Bi1 Na1 Se2 in P4/mmm, No. 123; PBE+D3; computed band-gap energy 0.00 eV